compound & space group & method & remark & result \\
\hline
Al2Ca5As6 & Pbam & r2SCAN & - & n(Al 3p) per atom summed over filled states 2.0; n(As 4s) per atom summed over filled states 1.7; centre of gravity of the occupied As 4s states with respect to the top of the valence band -10.51 eV; n(As 4p) per atom summed over filled states 4.4; centre of gravity of the occupied As 4p states with respect to the top of the valence band -2.29 eV \\
OsFeBa2O6 & R-3m & r²SCAN+U & - & n(Ba 5p) per atom summed over filled states 5.9; centre of gravity of the occupied Ba 5p states with respect to the top of the valence band -11.97 eV; n(Fe 3d) per atom summed over filled states 5.7; centre of gravity of the occupied Fe 3d states with respect to the top of the valence band -6.47 eV; n(Os 5d) per atom summed over filled states 5.2; centre of gravity of the occupied Os 5d states with respect to the top of the valence band -4.72 eV \\
IrCa2Si & R3m & r²SCAN+rVV10 & - & ε_2 at 0.5 eV excluding the intraband (Drude) term 47; ε_2 at 0.75 eV excluding the intraband (Drude) term 23; ε_2 at 1 eV excluding the intraband (Drude) term 10; ε_2 at 1.25 eV excluding the intraband (Drude) term 6.3; ε_2 at 1.5 eV excluding the intraband (Drude) term 5.2; ε_2 at 2 eV excluding the intraband (Drude) term 8.1 \\
ZrMn4As2 & P42/mnm & r2SCAN & - & formation energy per atom -0.45 eV/atom \\
Al2Au3Zr & P63/mmc & r2SCAN & - & bare intraband plasma frequency ħω_p 3.77 eV; lowest unscreened intraband plasma energy over electric-field directions 3.02 eV; lowest plasmon excitation energy 14.16 eV; localised surface plasmon Q factor (−ε_1/ε_2) for 633 nm light 0.15; solar absorptance of an opaque sample 41 %; visible light transmittance of a 10 nm film 27 % \\
GaZnCa3 & Cmcm & r2SCAN & - & magnitude of the Ga quadrupole coupling constant 2.90 MHz; highest-frequency Ga NQR line 1.47 MHz \\
yttrium oxyborate (Y3BO6) & Cmc21 & r2SCAN & - & E_above_hull 76 meV/atom; cohesive energy per atom 7.11 eV/atom; ρ 5.10 g/cm³ \\
Fe2Sc3Ge3 & Cmcm & r2SCAN & With all its spins parallel, the crystal lies 26 meV per spin above this order in r2SCAN, which is far less than in the model. So its spins don't follow the model, and none of these values can be relied on & θ_CW -179 K; highest magnon speed 58 km s⁻¹ \\